Calculated properties

| compound | symmetry | case | theory | remark | result | experiment |
|---|---|---|---|---|---|---|
| Zn4ZrP2Bi2 | P4/mmm | - | PBEsol | - | heat of formation -0.1 eV per atom | - |
| Al3Ga2Sb4As | Imm2 | - | r2SCAN | - | volume 28 Å3/atom | - |
| TiHfPb2O6 | Fm-3m | +1.5% equibiaxial strain in (001) | PBEsol0 | doubtful: the step to a band edge, which was taken from another method's bands, may not hold here | computed smallest valence-to-conduction band gap at the same k-point 4.539 eV | - |
| cubic BaTiO3 | Pm-3m | - | WC | - | computed band gap 1.8 eV | band gap = 3.41 eV (thermal gap from high-temperature equilibrium conductivity (above 600 C), conductivity minimum vs PO2) |
| copper(II) chloride | - | two-dimensional crystal, +3% in-plane uniaxial strain perpendicular to the shortest lattice vector, other dimensions fixed | PBEsol+U | doubtful: it relaxed to a cell whose proportions differ from the given one's by over 8% | IP 7.0 eV | - |
| CsCl-type ZrCu | - | -0.5% axial strain in the [110] direction | revPBE | - | density of states within about 0.2 eV of the Fermi energy 1.396 states/eV per atom; average band velocity magnitude at E_F 2.941 10⁵ m/s | - |
| NiMn2O3 | P-3m1 | -2.4% axial strain in the [0001] direction | CHGNet 0.3.0 (machine-learned potential) | - | volume 11 Å3/atom | - |
| Ru2TiHfO8 | P2/m | +1.2% axial strain in the [100] direction | PET-OMAD-S (machine-learned potential) | - | energy relative to the unstrained structure 0.433 meV atom⁻¹; uniaxial tensile stress (negative in compression) 1.287 GPa | - |
| MnMg7 | Fm-3m | - | PBE | not the ground state | computed band gap 0.0 eV | - |
| t-zirconia | - | at 8 gigapascals | PBEsol | - | lowest Γ-point phonon frequency excluding acoustic modes (imaginary reported as negative) 147.7 cm-1 | - |
| BiZn3PAs2 | P-6m2 | - | PBEsol | - | volume 26 Å3/atom | - |
| BiIrS | Pmn21 | - | BLYP | - | computed band gap 0.0 eV | - |
| CdZnTe2 | Cm | - | PBEsol | - | volume 31 Å3/atom | - |
| WMo3S8 | Imm2 | +1.5% uniaxial strain along [100], other dimensions held | PET-OMat-S+D3(BJ) (machine-learned potential) | - | energy relative to the unstrained structure 2.622 meV atom⁻¹; uniaxial tensile stress (negative in compression) 3.120 GPa | - |
| Ge4S3Se5 | C2 | - | PBE | doubtful | electron effective mass m* 2.22 m_e | - |
| In5As3Sb2 | I-4m2 | -2.4% equibiaxial strain in (001) | PBEsol | - | unit cell dimension a 4.334 Å; lattice constant c 31.99 Å; D_calc 5.761 g cm⁻³; average nearest-neighbor distance 2.681 Å; shortest Sb–neighbor distance in the first coordination shell 2.771 Å; maximum distance from Sb to its first-shell neighbors 2.774 Å | - |
| CdZnSSe | R3m | - | LDA | without LO-TO splitting | maximum zone-center phonon frequency (no LO-TO splitting) 311 cm-1 | - |
| sodium disilicate | Ccc2 | - | PBEsol+D3 | - | computed band gap 4.5 eV | - |
| Pb2BiTaO6 | P4/mmm | - | SevenNet-0 (machine-learned potential) | - | volume 16 Å3/atom | - |
| Mo2WNbSe8 | Pmm2 | +3% biaxial (010) strain at constant perpendicular cell length | rev-vdW-DF2 | - | energy relative to the unstrained structure 23.18 meV atom⁻¹; average in-plane normal stress (+ tensile, − compressive) 5.452 GPa | - |
| Cd2SnMgO4 | Pmm2 | -0.8% biaxial strain in the (001) plane | PET-MAD-S 1.6 (machine-learned potential) | - | energy relative to the unstrained structure 0.716 meV atom⁻¹; average in-plane normal stress (+ tensile, − compressive) -0.922 GPa | - |
| In3GaSe2S2 | P3m1 | +1.5% biaxial strain in the (0001) plane | PET-OMat-S+D3(BJ) (machine-learned potential) | - | volume 27 Å3/atom | - |
| Sn2CdMgO6 | R3 | +1% biaxial (0001) strain at constant perpendicular cell length | SevenNet-0+D3(BJ) (machine-learned potential) | - | energy relative to the unstrained structure 2.894 meV atom⁻¹; average in-plane normal stress (+ tensile, − compressive) 3.660 GPa | - |
| Sb2SeTe2 | - | sheet | WC | doubtful | electron affinity χ 4.1 eV | - |